{"formula": "parallel bilayer of BN with its upper layer shifted 1/6 of the cell's long diagonal from Ab Ab stacking", "case": "under a vertical pressure of 0.5 GPa, sites lettered from the bottom, anions in capitals, Ab Bc is at 1/3", "xc": "r2SCAN+rVV10", "remark": "not checked against measurements", "energy (enthalpy) relative to Ab Bc stacking [meV per unit cell]": 17.92, "interlayer separation measured between the facing planes of atoms [Å]": 3.386, "ΔV (top vacuum − bottom vacuum) [mV]": 31.1}